Computed values

amorphous Al2SiO5 network, one triplet O2 molecule, lowest-energy interstitial site of one cell, centre 2.39 Å from the nearest pristine host atom, shortest nonbonded contact O···O 2.55 Å by rev-vdW-DF2 on r2SCAN+rVV10 geometries (remark: not checked against measurements; a learned potential made the glass; the search can miss sites where the gas takes an electron or reacts) => gas insertion energy E_ins (w.r.t. the free gas, negative for binding) 0.53 eV
Mo2N (dimolybdenum nitride) (space group I4_1/amd), Ta(i) defect by RPBE on r2SCAN geometries (remark: not checked against measurements; the host's order may not be its lowest; the perfect host can distort, which makes this less sure; the ideal crystal is unstable in this method; the whole cell distorts, so it may depend on the cell's size; a lower, rearranged form of the interstitial may be missing; it pushes an atom of Mo off its site) => solution energy of Ta relative to bulk Ta 5.40 eV
amorphous SiO2 with one OH group to six Si (modelled as Si36O75H6), one H2O molecule, at one cell's lowest site, centred 1.99 Å from the nearest atom of the undisturbed glass, closest contact O to H 1.74 Å by PBE0-D3(BJ) on r2SCAN+rVV10 geometries (remark: not checked against measurements; the glass is a bond-switching model) => gas insertion energy E_ins (w.r.t. the free gas, negative for binding) -0.69 eV
a-Si:H supercell of composition H12Si108 (hydrogen atomic fraction 10%), one triplet O2 molecule, lowest-energy solute site in one amorphous cell, centred 2.51 Å from the nearest atom of the solute-free host, minimum solute–host separation r(O–H) = 2.53 Å by r2SCAN+rVV10 (remark: not checked against measurements; a learned potential made the glass; the search can miss sites where the gas takes an electron or reacts; for the intact gas, which may also react with the glass; another electronic state may be lower) => gas insertion energy E_ins (w.r.t. the free gas, negative for binding) -0.25 eV, zero-point energy correction to the solution energy 0.02 eV